SiO<sub>2</sub>, (001)-oriented slab, about 9 Å thick / PBE / lattice constant a 7.176 Å / lattice constant b 7.176 Å / mean distance to the nearest neighbour 1.607 Å / height between the outermost atoms 8.114 Å
PdAu, (110)-oriented slab, about 10 Å thick ({100} on the underlying cubic axes) / PBEsol / lattice constant a 3.964 Å / lattice constant b 3.981 Å / mean distance to the nearest neighbour 2.788 Å / height between the outermost atoms 7.984 Å
NiCu2Al3 (P2/m), Co substituting for Ni, 1 in 4 / PBE / lattice constant a 5.108 Å / lattice constant b 4.162 Å / lattice constant c 7.229 Å / mean distance from the doped site to its 8 nearest neighbours 2.524 Å / change in volume per atom -0.299 %
Cd<sub>2</sub>I<sub>3</sub>Cl, ultrathin sheet / r2SCAN / lattice constant a 8.353 Å / mean distance to the nearest neighbour 2.882 Å / height between the outermost atoms 3.525 Å / mean distance from I to its 3 nearest neighbours 2.987 Å
HfTe<sub>5</sub>, substitutional S impurity at the Te site (next to 2 Hf and 1 Te) in a sheet, 10% S / PBE / lattice constant a 3.955 Å / lattice constant b 13.82 Å / height between the outermost atoms 5.237 Å / mean distance from the doped site to its 3 nearest neighbours 2.576 Å / change in area per atom -1.433 %
orthorhombic TaWCN (Pmm2), substitutional B impurity at the C site, 1 in 8 / PBEsol / lattice constant a 2.852 Å / lattice constant b 2.928 Å / lattice constant c 5.060 Å / mean distance from the doped site to its 6 nearest neighbours 2.224 Å / change in volume per atom 0.564 %
Zr<sub>2</sub>CSn MAX phase, substitutional Sc impurity at the Zr site, 6.25% Sc / r2SCAN / lattice constant a 3.381 Å / lattice constant c 14.63 Å / mean distance from the doped site to its 3 nearest neighbours 2.325 Å / change in volume per atom 0.071 %
rhombohedral Hf<sub>3</sub>Ti<sub>2</sub>N<sub>5</sub> (R-3m), substitutional Zr impurity at the Hf site (site 1 of 2), 8.33% Zr / PBE / lattice constant a 3.154 Å / lattice constant c 38.20 Å / mean distance from the doped site to its 6 nearest neighbours 2.276 Å / change in volume per atom 0.170 %
orthorhombic Pb<sub>3</sub>ZrTi<sub>2</sub>O<sub>9</sub> (Pmm2) / r2SCAN / lattice constant a 3.978 Å / lattice constant b 11.83 Å / lattice constant c 4.323 Å
monoclinic MgSnO<sub>2</sub> (Pm) / r2SCAN+D3(BJ) / lattice constant a 6.510 Å / lattice constant b 4.037 Å / lattice constant c 7.053 Å
wurtzite CdS (P6<sub>3</sub>mc), substitutional Mn impurity at the Cd site, 12.5% Mn / LDA / lattice constant a 4.052 Å / lattice constant c 6.610 Å / mean distance from the doped site to its 4 nearest neighbours 2.355 Å / change in volume per atom -2.508 %
hexagonal Pd<sub>3</sub>Ni<sub>3</sub>GeSi<sub>2</sub> (P-6), substitutional In impurity at the Si site (next to 6 Ni and 3 Pd), 25% In / PBEsol / lattice constant a 6.078 Å / lattice constant c 3.703 Å / mean distance from the doped site to its 9 nearest neighbours 2.572 Å / change in volume per atom 4.468 %